Computed values

Fe_Rh (next to 6 Rh and 6 Ru) in Ru4Rh3Ni in P-6m2 (16.7% Fe substitution) was studied in r²SCAN, where its density of states within about 0.4 eV of the Fermi energy equals 1.168 states/eV per atom.
In_Au (8-fold site) in Zr4NbAu3 in P4/mmm (1 out of 12) was studied in HSE06, where its density of states within about 0.4 eV of the Fermi energy equals 0.792 states/eV per atom.